Calculated properties

Task: estimate the r²SCAN + transition-state theory result for interstitial H in amorphous In-W oxide (In:W = 14:1) (156-atom sample no. 1) (remark: a learned potential made the glass; not checked against measurements).
Answer: H/D diffusivity ratio, DH/DD, at 100 °C 2.8, H/D diffusivity ratio, DH/DD, at 200 °C 2.1, H/D diffusivity ratio, DH/DD, at 300 °C 1.8 and H/D diffusivity ratio, DH/DD, at 400 °C 1.7